Simulation summary

crystal & symmetry & case & functional & remark & spin polarisation in the vicinity of the Fermi level [%] & total spin moment per cell [μB] & largest local spin magnetic moment μ_spin [μB] \\
\hline
Cr4AuGaC2 & P-6m2 & B substituting for C, 1 in 8 & r²SCAN & doubtful & 28.61 & 10.64 & 2.072 \\